Calculated properties

crystal & system & theory & remark & result \\
\hline
O vacancy decorated with 2 H atoms near the amorphous Al₂O₃/amorphous InGaZn₄O₇ interface & distance from interface 1 into the amorphous Al₂O₃: 1.9 Å & HISS & one site in one model; one charge is only metastable; the same calculation in HSE06 missed its lab check & +2/0 CTL referenced to the VBM of amorphous InGaZn₄O₇ 3.91 eV \\
N on O's site with added H near the interface of amorphous HfO2 on amorphous InGaZn4O7 & 2.7 Å into the amorphous InGaZn4O7 from interface 1 & TASK & one site in one model; a metastable level in HSE06; the glass itself may hold the carrier; the passivant doesn't stay bonded at the defect; includes a wider rearrangement of the stack; its depth differs with its charge; the same calculation in HSE06 missed its lab check & +3/+2 CTL referenced to the VBM of amorphous InGaZn₄O₇ 1.53 eV \\